DFT results

rev-vdW-DF2 predicts that RhF6 adsorbed on Rh(111) precovered with 9.9 F per nm² (1.01 nm² cell) has a net adsorbate charge (Bader partitioning of the electron density) of -0.88 e, an adsorption-induced work function change of 0.75 eV and a harmonic ν_max of the adsorbate of 655 cm^-1.
rev-vdW-DF2 gives COOH adsorbed on Ir(211) with a precoverage of 1.8 CH2CHCH2 nm⁻² (1.09 nm² cell) a net adsorbate charge (Bader partitioning of the electron density) of -0.41 e, an adsorption-induced work function change of -0.05 eV and a harmonic ν_max of the adsorbate of 3511 cm^-1.
rev-vdW-DF2 gives adsorbed Ni(cyclo[CCHCHCHCH])(CH2CHCH2) on a NiAl(100) surface with an Al top layer (remark: an adsorbate's ring lies on the surface, and has nearly left its metal) a net adsorbate charge (Bader partitioning of the electron density) of -3.08 e, an adsorption-induced work function shift Δφ for a surface area of 1.0 nm² per adsorbate of -0.53 eV and a harmonic ν_max of the adsorbate of 3086 cm^-1.
rev-vdW-DF2 gives H2O2 adsorbed on Mo(110) with a precoverage of 4.5 N(CH3)2 nm⁻² (1.12 nm² cell) a net adsorbate charge (Bader partitioning of the electron density) of -0.09 e, an adsorption-induced work function change of 0.09 eV and a harmonic ν_max of the adsorbate of 3595 cm^-1.
rev-vdW-DF2 predicts that CH3OH on the Ru(10-15) surface at a 2,3-dimethyl-1,3-butadiene precoverage of 1.2 molecules nm⁻² (1.69 nm² cell, dmbd: 2,3-dimethylbutadiene) has a net adsorbate charge (Bader partitioning of the electron density) of -0.02 e, an adsorption-induced work function change of -0.20 eV and a harmonic ν_max of the adsorbate of 3201 cm^-1.
r²SCAN+rVV10 gives aniline adsorbed on GaN(10-10), with one F on each top Ga and one H on each top N (coverage 1.01 per nm², intact) a Bader net charge on the adsorbed molecule or its fragments of 0.09 e and a change in vacuum level on adsorption of -0.59 eV.